Simulation summary

AgMn7O12 [Im-3] was studied in r2SCAN+U, where its stiffness matrix element C11 equals 295 GPa, its stiffness matrix element C12 equals 158 GPa and its stiffness matrix element C44 equals 80.4 GPa. KBe2InF8 [C2/m] was studied in r2SCAN shifted to the HSE06 gap, where its optical absorption edge at 1 μm⁻¹ (direct transitions only) equals 7.53 eV, its calculated absorption onset energy minus bandgap equals 0.19 eV, its optical absorption edge at 10 μm⁻¹ (direct transitions only) equals 8.57 eV, its direct absorption coefficient at 589 nm equals 0.00 per μm and its ideal PCE at 0.5 μm absorber thickness (direct transitions only) equals 0.0 %. Within r2SCAN, BaPd6As2 [P4/mmm] is found to have a shortest Pd–As bond length of 2.44 Å, a closest Pd–Pd contact distance of 2.77 Å and a shortest Ba–As bond length of 3.48 Å. Within r2SCAN, Pd4Zr2HfSb4 [I-42m] is found to have a shear modulus μ of 45.9 GPa, an elastic modulus of 121 GPa, a Poisson ratio (ν) of 0.32, a density of 8.42 g/cm^3, a hydrostatic bulk modulus of 112 GPa and an elastic anisotropy index Aᵁ of 0.19. Within r2SCAN, Cu3Zr2 [P4/nmm] is found to have an incompressibility of 130 GPa. Within r2SCAN+rVV10, RhInF6 [C2/m] is found to have an In 5s orbital occupancy per atom of 0.4, a mean energy of the filled indium 5s states measured from the valence band edge of -6.91 eV, an In 5p orbital occupancy per atom of 0.5, a mean energy of the filled indium 5p states measured from the valence band edge of -5.44 eV, a Rh 4d orbital occupancy per atom of 7.0 and a mean energy of the filled rhodium 4d states measured from the valence band edge of -1.83 eV. CrTbTeO6 [P-31c] was studied in r2SCAN+U, where its shear modulus μ equals 80.0 GPa, its elastic modulus equals 207 GPa, its Poisson ratio (ν) equals 0.29, its density equals 6.48 g/cm^3, its hydrostatic bulk modulus equals 160 GPa and its elastic anisotropy index Aᵁ equals 0.52. Within r2SCAN, MgLaSi [Pnma] is found to have a bare plasma frequency ω_pl of 2.20 eV, a square root of the mean-square Fermi velocity of 3.08 ×10⁵ m/s, a ρ·λ of 33.5 ×10⁻¹⁶ Ω m², a minimum unscreened plasma frequency of 1.97 eV, a largest principal value of ω_p of 2.47 eV and a ρ × λ (best axis) of 26.2 ×10⁻¹⁶ Ω m². miassite (Rh17S15) was studied in r2SCAN, where its shortest Rh–S bond length equals 2.28 Å. Within r2SCAN+rVV10, Ag3SbCl8 [C222] is found to have an Ag 4d orbital occupancy per atom of 9.9, a mean energy of the filled silver 4d states measured from the valence band edge of -2.18 eV, a Sb 5s orbital occupancy per atom of 0.9, a mean energy of the filled antimony 5s states measured from the valence band edge of -9.83 eV, a Sb 5p orbital occupancy per atom of 2.2 and a Cl 3p orbital occupancy per atom of 5.4. FeCaO3 [P2_1/c] was studied in r2SCAN+U, where its incompressibility equals 172 GPa. SnLa4 [Imma] was studied in r2SCAN, where its EFG V_zz (Sn) equals -1.74 ×10²¹ V/m² and its EFG asymmetry (Sn) equals 0.56. GaRuSc2 [P4/mmm] was studied in r2SCAN, where its atomic volume equals 17.5 A^3/atom. Within r2SCAN, Zn8Ag6Sc [R-3] is found to have a formation enthalpy of -0.02 eV atom⁻¹. Sn3AgSr4 [Pmm2] was studied in r2SCAN, where its maximum ρλ over the transport axes equals 176 ×10⁻¹⁶ Ω m² and its spin polarization of the current equals -13 %. YYbS3 [Cmcm] was studied in HSE06, where its calculated energy gap equals 1.62 eV.